Computed values

With r²SCAN, we obtain for Ca₂Pb₇F₁₈ (space group P4₂/mnm) a high-frequency dielectric constant of 2.98, a lowest optical phonon frequency of 41 cm-1 and a phonon ω_max of 364 cm-1.
Calculations on FeGeS (space group P2₁/c) with r²SCAN yield a high-frequency dielectric constant of 21.14, a lowest optical phonon frequency of 120 cm-1, a highest zone-centre phonon wavenumber with the longitudinal-optical (LO) correction of 427 cm-1, a largest principal refractive index of 4.82 and a ⟨Z*⟩(Fe) of -5.26 e.
With r²SCAN, we obtain for Cs₂Na₃(CN₂)₂(N₃) (space group Fmmm) a high-frequency dielectric constant of 2.89, a lowest optical phonon frequency of -77 cm-1 and a highest zone-centre phonon wavenumber with the longitudinal-optical (LO) correction of 2186 cm-1.
Calculations on montroydite (HgO) (space group Pnma) with GGA-PBEsol yield a high-frequency dielectric constant of 6.00, a wavenumber of the lowest optical phonon at the Γ point of 35 cm-1, a highest zone-centre phonon wavenumber with the longitudinal-optical (LO) correction of 657 cm-1 and a total width of the hyperbolic bands of 235 cm-1.
With r²SCAN, we obtain for Ga₂Te₅ (space group I4/m) a high-frequency dielectric constant of 13.07.
With r²SCAN, we obtain for Tl₃PO₄ (space group P6₃) a high-frequency dielectric constant of 4.27, a wavenumber of the lowest optical phonon at the Γ point of 33 cm-1, a highest zone-centre phonon wavenumber with the longitudinal-optical (LO) correction of 1026 cm-1 and an average polar-mode frequency ⟨ω⟩ of 62 cm-1.
With r²SCAN, we obtain for NbVO₅ (space group Pmn2₁) a high-frequency dielectric constant of 5.10.
With r²SCAN, we obtain for KCuAu₂S₂ (space group P2₁/m) a high-frequency dielectric constant of 5.80, a lowest optical phonon frequency of 25 cm-1, a highest zone-centre phonon wavenumber with the longitudinal-optical (LO) correction of 408 cm-1 and a ν(K) for oscillation in unison with its own images of 72 cm-1.
With r²SCAN, we obtain for CdGaAlTe4 (space group I-4) a high-frequency dielectric constant of 8.00.
With r²SCAN, we obtain for Bi₂S₃ (space group Pnma) a high-frequency dielectric constant of 11.35. Measurements on Bi2S3 (orthorhombic, Pnma) find an electronic permittivity of 10.9.
With r²SCAN, we obtain for CdCN₂ (space group R3̄m) a high-frequency dielectric constant of 4.15.
With r²SCAN, we obtain for KMgScTe₃ (space group Cmcm) a high-frequency dielectric constant of 6.40, a lowest optical phonon frequency of 35 cm-1, a highest zone-centre phonon wavenumber with the longitudinal-optical (LO) correction of 304 cm-1, a largest principal refractive index of 2.70 and a max. principal BEC of Sc of 4.92 e.